r2SCAN+rVV10 with HSE06 band edges gives ML GaSe/Al (111) (remark: this method failed a lab check: a barrier's change between two contacts, against spectra) an n-type barrier height of 0.755 eV and a p-type barrier height of 2.23 eV.